Computed values

At the SG4 level, Ba₂IrO₃ (Immm) shows an average DOS within approximately ±0.2 eV of the Fermi level of 0.270 states/eV per atom.
At the HSE06 hybrid DFT level, SnGeSeTe(010) (Cc) (film thickness 12.6 Å) shows a calculated minimum direct band gap of 0.875 eV.
According to HSE06 hybrid DFT, Pb₄CdS₅(110) (I4) (film thickness 12.9 Å) has a surface formation energy of 0.19 J/m^2.
At the r2SCAN meta-GGA level, Mn₂Sn₃O₈(110) (C2/m) (film thickness 10.5 Å) shows a maximum site-projected spin moment of 4.295 μB.
At the optB88-vdW level, Ag₂In₃ (C2/m) (remark: doubtful: it relaxed to a cell whose proportions differ from the given one's by over 8%) shows a ΔEf of 0.03 eV per atom.
At the HSE06 hybrid DFT level, the point defect Hf_Nb (next to 1 C and 4 N) in AlNbCN (P3m1) (1 in every 12 substituted) shows an average DOS within approximately ±0.4 eV of the Fermi level of 0.131 states/eV per atom.
At the r2SCAN+rVV10 level, the point defect Cu_Mg in cubic perovskite rubidium magnesium trichloride (1 in every 7 substituted) shows a net magnetic moment of the simulation cell (spin only) of 1 μB and a maximum site-projected spin moment of 0.595 μB.
According to DFT-LDA, the point defect Cu_Co in YTi₂Co₂ (I4/mmm) (1 in every 10 substituted) has an average DOS within approximately ±0.4 eV of the Fermi level of 0.858 states/eV per atom.
At the SevenNet-l3i5 (machine-learned potential) level, the point defect Sb_As (next to 2 Ga and 2 In) in InGa₃PAs₃ (P1) (1 in every 12 substituted) shows a substitution energy of 0.62 eV.
At the HSE06 hybrid DFT level, Nb₃Pd(010) (Cmmm) (film thickness 8.7 Å) (remark: doubtful: it includes the strain energy of another functional's geometry) shows a surface formation energy of 2.28 J/m^2.
According to optB88-vdW, a neutral C vacancy (next to 6 Zr) in HfZrCTe (P-3m1) (32-atom cell) has an average DOS within approximately ±0.4 eV of the Fermi level of 0.377 states/eV per atom.
At the r2SCAN meta-GGA level, the point defect V_Ga⁰ (site 1 of 2) in Ga₂AlBP₄ (P3m1) (32-atom host supercell) (remark: doubtful: the moment doesn't fit the electron count, so bands are partly filled on this k-mesh) shows a net magnetic moment of the simulation cell (spin only) of 1.172 μB and a maximum site-projected spin moment of 0.424 μB.
According to MACE-MPA-0 (machine-learned potential), a neutral Cu-on-Ni antisite in Y2Ni2Cu3 (C2/m) (28-atom cell, from the pure elements) has an E_form of 0.11 eV.
At the DFT (PBEsol) level, the point defect V_Yb⁰ (12-fold site) in YbSi₃ (I4/mmm) (Yb-rich limit, 64-atom supercell) shows an E_form of 3.09 eV.
At the rVV10 level, CdHgTe₂ (P2₁/c) shows a harmonic mean of the directional hole effective masses of 0.229 mₑ.
According to HSE06 hybrid DFT, the point defect Xeᵢ⁰ in RbBeI₃ (C2/m) (30-atom supercell, elemental reference states) (remark: doubtful: it includes the strain energy of another functional's geometry) has an E_form of 1.02 eV.